First-principles data

* Pt3GaGe5 [Pmn21]: r²SCAN shear modulus 50 GPa, tensile modulus 131 GPa